Task: estimate the r²SCAN result for ordered Sn0.5Ge0.5 (#12) ((010)-plane biaxial strain: -1.2%).
Answer: density of states within about 0.2 eV of the Fermi energy 0.390 states/eV per atom

Q: What does N12 give for Ag1 Ga1 Zr1 (#189)?
A: The density of states within about 0.2 eV of the Fermi energy is 0.398 states/eV per atom.